Compound, Symmetry, Case, Theory, E_surf [J m⁻²]
LaGe, Cmcm, "(021) surface, ending in La over Ge", DFT (r2SCAN), 0.77
BaSi2O4(OH)2·2H2O, P21/c, "(010) surface, ending in H (out of OH) over O, H, O (out of OH) and H", DFT (r2SCAN), 0.34
Ba2SrCaSe4, P2/m, "(111) surface, ending in Ba2SrCaSe4 over Ba2SrCaSe4", r²SCAN+rVV10, 0.47
orthorhombic YPtAl(001) slab, "Pnma, #62", "top layer Y, then Pt", DFT (r2SCAN), 1.59
AlB2-type NbB2, P6/mmm, "(10-10) surface, ending in half a plane of Nb over B", DFT (r2SCAN), 2.82
tetragonal InTe, I4/mcm, "(101) surface, ending in Te over 2 In", r²SCAN+rVV10, 0.50
DyB2C2, P4/mbm, "(001) surface, ending in half a plane of Dy over B2C2", DFT (r2SCAN), 1.81
monoclinic Ca2Al2SiO7(100) slab, "P21, #4", "top layer half a plane of Ca, then Ca", DFT (r2SCAN), 1.16
monoclinic Y(SeO3)F(100) slab, "P21/m, #11", "top layer F, then Se", DFT (r2SCAN), 0.53
orthorhombic Ta3N5(001) slab, "Cmcm, #63", "top layer half a plane of TaN, then N", DFT (r2SCAN), 1.56
orthorhombic YIrAl(100) slab, "Pnma, #62", "top layer Y, then Al", DFT (r2SCAN), 1.53
B2 TbZn(111) slab, -, "top layer half a plane of Zn, then Tb", DFT (r2SCAN), 1.25
tetragonal La2NbO5(211) slab, "I4/m, #87", "top layer O (out of 4 O), then 3 O (out of 4 O) and Nb", DFT (r2SCAN), 0.69
Yb2Sn, P63/mmc, "(10-10) surface, ending in YbSn over 2 Yb", DFT (r2SCAN), 1.08
tetragonal ZrTiAs(101) slab, "I4/mmm, #139", "top layer half a plane of Ti, then Zr", DFT (r2SCAN), 2.16
D019 WCo3(10-11) slab, "P63/mmc, #194", "top layer 2 Co, then WCo", DFT (r2SCAN), 3.15